DFT results

Compound  Space group  Method  Theoretical offset of the absorption onset above the band gap [eV]  Photon energy hν at the 10 per micron onset of direct absorption [eV]  Direct-transition absorption coefficient α(589 nm) [per μm]  Ideal solar conversion efficiency of a 0.5 micron thick PV cell without phonon-assisted absorption [%]
La3TiSe6  Cmc21  r2SCAN+rVV10 shifted to the HSE06 gap  0.14  1.81  4.8  23.9
MgSb2Se4  #12  r2SCAN+rVV10 shifted to the HSE06 gap  0.43  2.51  4.4  20.5